First-principles data

Au₃Mg₅Sr₂ in Cmc2₁ was studied in r2SCAN meta-GGA, where its PDOS(EF) of strontium 4d orbitals per eV per atom of Sr equals 0.87 and its PDOS(EF) of gold 5d orbitals per eV per atom of Au equals 0.044.

Zr2TiNiPd3As4 in Pm was studied in r2SCAN meta-GGA, where its PDOS(EF) of zirconium 4d orbitals per eV per atom of Zr equals 0.34, its PDOS(EF) of titanium 3d orbitals per eV per atom of Ti equals 0.44, its PDOS(EF) of nickel 3d orbitals per eV per atom of Ni equals 0.22, its PDOS(EF) of palladium 4d orbitals per eV per atom of Pd equals 0.080, its PDOS(EF) of arsenic 4s orbitals per eV per atom of As equals 0.005 and its PDOS(EF) of arsenic 4p orbitals per eV per atom of As equals 0.070.

Within r2SCAN meta-GGA, Fe₆GaTi in Cmmm is found to have a PDOS(EF) of titanium 3d orbitals per eV per atom of Ti of 0.28, a PDOS(EF) of iron 3d orbitals per eV per atom of Fe of 0.35, a PDOS(EF) of gallium 4s orbitals per eV per atom of Ga of 0.038 and a PDOS(EF) of gallium 4p orbitals per eV per atom of Ga of 0.30.

Pt₃Sr₃Zn in Cmcm was studied in r2SCAN meta-GGA, where its PDOS(EF) of strontium 4d orbitals per eV per atom of Sr equals 0.37, its PDOS(EF) of platinum 5d orbitals per eV per atom of Pt equals 0.19 and its PDOS(EF) of zinc 3d orbitals per eV per atom of Zn equals 0.009.

MgZrZn2 in P4/mmm was studied in r2SCAN meta-GGA, where its PDOS(EF) of zirconium 4d orbitals per eV per atom of Zr equals 1.26 and its PDOS(EF) of zinc 3d orbitals per eV per atom of Zn equals 0.012.

Within r2SCAN meta-GGA, FeNi₃Rh in P1 is found to have a PDOS(EF) of iron 3d orbitals per eV per atom of Fe of 0.49, a PDOS(EF) of nickel 3d orbitals per eV per atom of Ni of 0.83 and a PDOS(EF) of rhodium 4d orbitals per eV per atom of Rh of 0.67.

PrCu2Si2 in I4/mmm was studied in r2SCAN meta-GGA, where its PDOS(EF) of praseodymium 5d orbitals per eV per atom of Pr equals 0.39, its PDOS(EF) of copper 3d orbitals per eV per atom of Cu equals 0.087 and its PDOS(EF) of silicon 3p orbitals per eV per atom of Si equals 0.24.

Within r2SCAN meta-GGA, Y₃Zn₂Zr in P4/mmm is found to have a PDOS(EF) of yttrium 4d orbitals per eV per atom of Y of 1.04, a PDOS(EF) of zirconium 4d orbitals per eV per atom of Zr of 0.93 and a PDOS(EF) of zinc 3d orbitals per eV per atom of Zn of 0.019.